Calculated properties

Compound	Symmetry	Method	Result
MgPb2As2	R-3m	r2SCAN+rVV10	mass per unit volume 7.46 g/cm3; signed distance to the hull of all other phases (positive above) 46 meV/atom; cohesive energy of the solid 3.11 eV atom⁻¹; electronic DOS g(E_F) 0.16 per eV per atom
GeAsH	P3m1, no. 156	PBEsol	mass per unit volume 4.08 g/cm3
SrCu2O4	Ibam, no. 72	PBEsol	mass per unit volume 4.84 g/cm3
RbRa4BaAg2	P4/mmm, no. 123	r2SCAN+rVV10	mass per unit volume 5.30 g/cm3; signed distance to the hull of all other phases (positive above) 72 meV/atom; cohesive energy of the solid 2.04 eV atom⁻¹; electronic DOS g(E_F) 0.81 per eV per atom
K2LiOCl	P4/mmm	r2SCAN+rVV10	mass per unit volume 2.19 g/cm3; signed distance to the hull of all other phases (positive above) 72 meV/atom; cohesive energy of the solid 3.33 eV atom⁻¹
MgHSCl	Pmn21, no. 31	r²SCAN	mass per unit volume 2.21 g/cm3
NaSrU2N5	P4/mmm, no. 123	r²SCAN	mass per unit volume 7.83 g/cm3; cohesive energy of the solid 5.32 eV atom⁻¹
Au3TlPbSb2	R-3m	r²SCAN	mass per unit volume 11.06 g/cm3; signed distance to the hull of all other phases (positive above) 62 meV/atom; cohesive energy of the solid 2.93 eV atom⁻¹; electronic DOS g(E_F) 0.37 per eV per atom